First-principles data

At the BSE on r2SCAN level, AsSeS [C2/m] shows a X-ray linear dichroism (XLD) at the sulfur K edge of 0.41 Mb and a redshift of the first sulfur K-edge peak from the conduction band onset by the Bethe-Salpeter equation of -0.8 eV.

At the BSE on r2SCAN level, CsPrS2 [P63/mmc] shows a X-ray linear dichroism (XLD) at the sulfur K edge of 0.06 Mb and a redshift of the first sulfur K-edge peak from the conduction band onset by the Bethe-Salpeter equation of -0.8 eV.

According to BSE on r2SCAN, SrBi4S7 [Cm] has a X-ray linear dichroism (XLD) at the sulfur K edge of 0.16 Mb and a redshift of the first sulfur K-edge peak from the conduction band onset by the Bethe-Salpeter equation of -1.2 eV.

According to BSE on r2SCAN, AgAlSeS [I212121] has a X-ray linear dichroism (XLD) at the sulfur K edge of 0.08 Mb and a redshift of the first sulfur K-edge peak from the conduction band onset by the Bethe-Salpeter equation of -1.0 eV.